Crystal; Symmetry; Functional; Theoretical band-gap energy [eV]
Rb2Sn2O3; Cmcm; HSE06; 2.3
orthorhombic CsPbCl3; Pnma; r2SCAN+rVV10; 2.7
GaRhCl6; C2/c; HSE06; 3.5
CaB2C2; I4/mcm; HSE06; 1.0
LiHf2; P-3m1; r2SCAN+rVV10; 0.0
Pb4Hf2Ta2O13; Imm2; r2SCAN+rVV10; 2.0
HfTa2BeB5; C2; r²SCAN; 0.0
Ca2SbI; R-3m; HSE06; 1.8
MgTiN2; R-3m; DD-r2SCANH; 1.2
BaTa2O3(AsO4)2; R-3c; DD-r2SCANH with spin-orbit coupling; 6.2
NeArAs4O6; P6/mmm; HSE06; 4.6
HgZn2F6; Pbcn; HSE06; 4.3
KAcSbH; P4/nmm; HSE06; 0.3
Ti2VB2C2; R3m; PBEsol; 0.0
AlOCl; Pmmn; GW (G₀W₀@r2SCAN); 9.2
Ti3Nb2Ge3; Cm; r²SCAN; 0.0
Na2NiH6; Fm-3m; HSE06; 4.1
K3CuO; Pm-3m; HSE06; 1.5
SiP2O7; P63/m; DD-r2SCANH; 10.9
Th2COSe; P3m1; HSE06; 1.9
Na2BeH4; P21/m; HSE06; 5.7
Mg3Co2O6; C2/m; HSE06; 3.9
NaReN2; P63/mmc; HSE06; 0.7
cristobalite-type BAsO4; -; HSE06; 6.8